DFT results

* Rb₂GeClBr₃ (space group Immm, No. 71): DD-r2SCANH calculated largest gap near EF 1.900 eV, calculated energy gap between occupied and unoccupied states 1.900 eV
* Ti₂RuNiSb₂ (110) surface (space group I-42d, No. 122), 10.6 Å film: GGA-PBEsol VBM depth below vacuum 4.28 eV
* AgCl (11-20) surface (space group R3m, No. 160), 6.3 Å film: WC VBM depth below vacuum 6.51 eV [experimental value: AgCl (Fm-3m): ionisation energy = 7.55 eV (UPS)]
* TiSn₃S₂Se₆ (space group Cm, No. 8): r2SCAN+D3(BJ) formation enthalpy -0.67 eV per atom